First-principles data

DFT (PBE) run on Sn2PtS4Se2, two-dimensional (2D) nanosheet, +1.6% biaxial strain in its plane (remark: without LO-TO splitting) finished: highest phonon wavenumber at q = 0 (without LO–TO splitting) = 306 cm-1
MACE-MPA-0 (machine-learned potential) run on MgCd2Co3O6 (space group P3m1) finished: average volume per atom = 13.7 Å³/atom